DFT results

| Crystal | Symmetry | Functional | Average DOS within approximately ±0.2 eV of the Fermi level [states/eV per atom] | G_VRH [GPa] | E_Hill [GPa] | Single-crystal elastic constant C11 [GPa] | Single-crystal elastic constant C12 [GPa] | Single-crystal elastic constant C13 [GPa] |
|---|---|---|---|---|---|---|---|---|
| BaMg2CdGa | I4mm | PBEsol | 0.643 | 19.29 | 49.42 | 68.94 | 14.62 | 30.10 |